DFT results

trigonal Al₃GaIn₂N₆ (P31c)
functional: HSE06
remark: doubtful: it includes the strain energy of another functional's geometry
energy relative to the P31m order with 67% unlike pairs: 9.477 meV/atom

trigonal Mg₃SiGe₂N₆ (P31m), P31m order with 33% unlike pairs
functional: r²SCAN
remark: doubtful: it includes the strain energy of another functional's geometry
energy relative to the P31m order with 67% unlike pairs: 9.459 meV/atom

trigonal Ga₂AlIn₃P₃As₃ (P31m), P31m order with 33% unlike pairs
functional: HSEsol
remark: doubtful: it includes the strain energy of another functional's geometry
energy relative to the P31m order with 67% unlike pairs: 0.568 meV/atom

trigonal Ga₃LiNa₂S₃Se₃ (P31m), P31m order with 33% unlike pairs
functional: SevenNet-l3i5 (machine-learned potential)
energy relative to the P31m order with 67% unlike pairs: -2.627 meV/atom